First-principles data

Calculations on a sheet of HfS$_2$SeSn$_2$Te$_3$ with PET-OMat-S (machine-learned potential) yield a formation energy per atom of -0.54 eV per atom.
With HSE06@PBE, we obtain for a (11$\bar{2}$0) slab of CuPt-ordered In$_{0.5}$Ga$_{0.5}$P in R3m (slab thickness = 6.0 Å) a computed min. direct gap of 1.327 eV. When bulk In0.5Ga0.5P (CuPt-ordered, R3m) is measured, the band gap is 1.85 eV (298 K, ordered alloy, smallest gap observed).
Calculations on hexagonal C$_2$SiZr in P6$_3$mc with SevenNet-l3i5 (machine-learned potential) (remark: without LO-TO splitting) yield a highest phonon wavenumber at q = 0 (without LO–TO splitting) of 715 cm^-1.
With HSE06@PBE, we obtain for a sheet of CaHBr in P4/nmm (3 layers) an electron affinity (EA) of 2.06 eV.